DFT-r2SCAN run on orthorhombic ScCo in Cmcm finished: density = 5.259 g/cm^3, mean nearest-neighbour distance = 2.468 Å, lattice parameter along the a axis = 3.762 Å, unit-cell parameter b = 9.547 Å, unit-cell edge length c = 3.653 Å, mean bond length between the Sc site and its 7 nearest neighbours = 2.748 Å
DFT-PBEsol run on orthorhombic CdTeO₄ in Pmn2₁ finished: density = 5.736 g/cm^3, mean nearest-neighbour distance = 1.904 Å, lattice parameter along the a axis = 6.480 Å, unit-cell parameter b = 5.222 Å, unit-cell edge length c = 5.202 Å, mean bond length between the Te site and its 4 nearest neighbours = 1.843 Å